Computed values

Formula, Space group, Case, Functional, Remark, Result
Ge₅Si, "P3m1, No. 156", -, DFT-PBE, -, volume 23.3 Å³/atom
BaSr₃S₆, "Imm2, No. 44", -, DFT (r2SCAN), -, density 3.724 g/cm³; mean distance to the nearest neighbour 2.642 Å; lattice constant a 5.842 Å; lattice constant b 5.872 Å; lattice constant c 15.40 Å; mean distance from Ba to its 5 nearest neighbours 3.121 Å
GeSi₂N₄, "R3m, No. 160", -, DFT (LDA), -, calculated widest gap near the Fermi level 2.563 eV; calculated gap between filled and empty levels 2.563 eV
CoPtSi4, R-3m, "(11-20) surface, 5.8 Å film", DFT-PBEsol, -, mean distance to the nearest neighbour 2.293 Å; distance between the film's outermost nuclei 3.950 Å; shortest distance between two atoms 2.249 Å
Zn₂Zr₄NiPdIn₂, "Amm2, No. 38", -, SevenNet-l3i5 (machine-learned potential), doubtful: it relaxed to a cell whose proportions differ from the given one's by over 8%, energy of formation -0.42 eV/atom
HfTiN₂, "P-3m1, No. 164", "substitutional C on the N site (CN), 25% C substitution", DFT (r2SCAN), -, density of states within about 0.4 eV of the Fermi level 0.276 states/eV per atom
B₂CS, "R3m, No. 160", -, PET-OMAD-S (machine-learned potential), -, energy of formation -0.11 eV/atom
guanajuatite (Bi₂Se₃), -, "(1 0 0) facet, 5.8 Å slab", optB86b-vdW, -, ionization energy 5.67 eV
Te5Se, P2, "(100) surface, 5.8 Å film", PBEsol+D3(BJ), -, calculated band gap 0.53 eV
W₃MoS₈, "Pmm2, No. 25", "neutral S vacancy (VS) (site 1 of 4), 24-atom supercell, elemental reference states", rev-vdW-DF2, doubtful: it includes the strain energy of another functional's geometry, defect formation energy 3.33 eV
TiWSi4, F222, "Zr substituting for Ti, 1 in 6", AM05, doubtful: it includes the strain energy of another functional's geometry, substitution energy 0.47 eV
Na2SeO4, Fddd, -, HSEsol, -, calculated widest gap near the Fermi level 5.203 eV; calculated gap between filled and empty levels 5.203 eV